{"compound": "Ag5Hf", "space_group": "P4/mmm", "system": "-1% biaxial strain in the (001) plane", "method": "mBEEF", "theoretical energy gap [eV]": 0.0}